First-principles data

SbFeO3 (space group R3c), +2.25% shear strain between [11-20] and [0001] | PBEsol | average nearest-neighbor distance: 1.951 Å | minimum first-shell coordination distance d_min of O: 1.916 Å | maximum distance from O to its first-shell neighbors: 2.180 Å
SnCdCu2Te2S2 (space group Fmm2), (001) biaxial strain, ε = +2% | AM05 | strain energy per atom: 3.434 meV atom⁻¹ | half-trace of the in-plane stress tensor (compression negative): 1.187 GPa
TaCrN2 (space group Pmm2), on the lattice of TaWN2 | PBE | theoretical bandgap: 0.0 eV
GaAl2In2Y3N8 (space group Cm), -1.2% strain applied along the [100] axis | PBEsol | strain energy per atom: 1.501 meV atom⁻¹ | uniaxial stress σ (positive in tension): -3.397 GPa
ordered AlP0.4As0.6 (space group R3m), (0001) biaxial strain, ε = +0.5% | PBE | ε_zz (z normal to the (0001) plane): -0.239 %
CaSrSn2O6 (space group P4/mmm), at 4 GPa | PET-OMAD-S (machine-learned potential) | wavenumber of the lowest-lying optical phonon at the Brillouin zone centre (negative if imaginary): -213.8 cm-1
ordered Sc0.5In0.5N (space group R-3m), (0001) biaxial strain, ε = +2.4% | PET-OMAD-S (machine-learned potential) (remark: without LO-TO splitting) | highest Γ-point phonon frequency: 545 cm-1
ScS (space group Fm-3m), using the SmS cell parameters | revPBE | DOS near E_F (about ±0.2 eV): 0.827 states/eV per atom | ⟨v_F⟩: 5.033 10⁵ m/s